Calculations on Mo2ReSSe5 (space group #8) (-0.8% isotropic strain within the (001) plane) with r²SCAN+D3(BJ) yield a longest S bond length in the first coordination shell of 2.388 Å and an out-of-plane strain ε_⊥ for the (001) orientation of 0.583 %. With AM05, we obtain for SrAg2GaSi (space group #107) a theoretical bandgap energy of 0.0 eV. Experimentally, V2CGe (MAX phase, P63/mmc) at ambient pressure has a band gap of 0 eV (a metal, no gap). Calculations on MAX-phase V2CGe (under 6 GPa) with hybrid DFT (HSE06) yield a theoretical bandgap energy of 0.0 eV. Calculations on Zr5Mo2 (space group #139) with DFT (LDA) yield a density of states N(E) averaged over approximately E_F ± 0.2 eV of 1.567 states/eV per atom.